formula, space group, case, functional, remark, result
clean wurtzite ZnO(10-10) surface, -, "etch step SF4(g) → F (on 2 Zn) + SF3 (on 1 O) (SF4 breaking its S-F bond), cell area 1.34 nm²", r2SCAN+rVV10, the saddle covers only a later part of the step, F-S distance at the transition state (a bond that the reaction breaks) 2.30 Å
a-Ga-Zn-O (cation ratio Ga:Zn = 1:5), -, "O atom (bonded to 1 Ga and 3 Zn at 1.84 to 2.37 Å), defect-free quenched configuration #3", r2SCAN, such values missed their lab check; a learned potential made the glass, quadrupole coupling C_Q of ¹⁷O 3.26 MHz; field-gradient asymmetry η 0.21
α-AlF3(01-12) carrying one AlF3 adspecies, -, "ligand transfer F* + SnCl4 → Cl* + SnFCl3, which hands Cl to the added Al atom (originally bonded to 5 F), 1.92 nm² supercell", RPBE//r2SCAN+rVV10, not checked against measurements, "adsorption energy before reaction (negative if bound) 0.16 eV; reaction energy (from the separated reactants to the separated products) 0.60 eV; reaction energy (from the separated reactants to the adsorbed products, before desorption) 0.04 eV; desorption energy of the gaseous product 0.57 eV"
"a-InGaZnO4 (low density, 5.24 g/cc)", -, "Zn atom (bonded to 4 O; 3.41 Å from the defect) at interstitial H (charge +1; as a hydroxyl; nearest metals Zn at 2.5 Å, Zn at 2.6 Å, Ga at 3.3 Å, Zn at 3.4 Å and In at 3.4 Å)", HSE06 on r2SCAN geometries, such values missed their lab check; a learned potential made the glass; includes a lasting rearrangement of the glass, quadrupole coupling C_Q of ⁶⁷Zn 29.5 MHz
monoclinic zirconium oxide, -, "Ni_Zr, N↑ − N↓ equivalent to 2 μB at q = +2 and 1 μB at q = +1, higher-lying local minimum at q = +1", DD-r2SCAN, the same atoms are lower as another defect; from an extrapolated curve; such values missed their lab check, "relaxation energy (charge +2, from the geometry of charge +1) 1.13 eV; Huang Rhys factor (charge +2, from the geometry of charge +1) 28"
COOH on CO-precovered Ir(111) (7.8 CO/nm²), -, supercell area of 1.03 nm², rev-vdW-DF2, "this method missed its lab check on clean surfaces; the layer rearranges into a higher form than its reference, and a lower one may exist", "formation energy (against H2O(g), CH4(g) and H2(g)) 1.53 eV; change in adsorption energy from the clean surface (positive if weaker) 0.50 eV"
rhombohedral perovskite lanthanum aluminum oxide, -, Ce_Al, DD-RSH-CAM, not checked against measurements, zero phonon line (hole capture at charge 0) 5.05 eV; relaxation energy (hole capture at charge 0) 1.11 eV; mean phonon energy (hole capture at charge 0) 91 meV; lower bound on the Huang Rhys factor (hole capture at charge 0) 12.3; classical barrier to nonradiative capture (hole capture at charge 0) 3.47 eV; emission peak if radiative (hole capture at charge 0) 3.93 eV
cubic tantalum mononitride, Fm-3m, "substrate-free layer, 1.09 nm thick, parallel to the (110) plane, thickness of 7 atomic planes", PBEsol on rescaled r2SCAN geometries, -, largest atomic magnetic moment 0.20 μB; lowest atomic magnetic moment (negative if opposed to the largest) 0.00 μB; net sum of the atomic magnetic moments (per 14-atom cell) 0.46 μB